LAK on r2SCAN geometries run on low-density amorphous InGaZnO4 (4.75 g/cm³), O atom (bonded to 1 In, 1 Ga and 1 Zn at 1.84 to 2.00 Å), quenched structure 7, no defects (remark: such values missed their lab check; a learned potential made the glass) finished: C_Q(¹⁷O) = 4.70 MHz